[ωB97X-D3(BJ)] gas-phase HF activation by W(CO)5 through oxidative addition to yield WHF(CO)5: q_Hirshfeld(W) in the first reactant = 0.13 e, length of the reacting F–H bond in the second reactant = 0.93 Å, Mayer bond order of the second reactant's reacting fluorine–hydrogen bond = 0.97, F Hirshfeld charge (reactant 2) = -0.22 e